Computed values

formula & system & theory & remark & shortest edge length of the pseudo-cubic unit cell [Å] & intermediate edge length of the pseudocubic cell [Å] & longest pseudocubic lattice parameter [Å] \\
\hline
monoclinic (P21/c) HfO2 with Al on 3.12% of the cation sites, Gd on 3.12% of the cation sites and compensating vacancies on 1.56% of the O sites & stress-free, one quasi-random Hf30AlGdO63 cell & DFT-LDA & not checked against measurements & 5.060 & 5.137 & 5.206 \\
P21/c ZrO₂ with 6.25% of the cations replaced by C & stress-free, one quasi-random Zr30C2O64 cell & r2SCAN+rVV10 & not checked against measurements & 5.166 & 5.179 & 5.328 \\
antipolar orthorhombic Pbca Hf₀.₅Zr₀.₅O₂ with an indium cation fraction of 18.8% and a compensating oxygen-vacancy concentration of 4.69% of O sites & stress-free, one quasi-random Hf13Zr13In6O61 cell & DFT (PBEsol) & not checked against measurements & 5.053 & 5.096 & 5.203 \\
tetragonal (P42/nmc) Hf0.5Zr0.5O2 with Ge on 3.12% of the cation sites and uncompensated vacancies on 3.12% of the O sites & stress-free, one quasi-random Zr16Hf15GeO62 cell & DFT (PBEsol) & not checked against measurements & 5.057 & 5.060 & 5.170 \\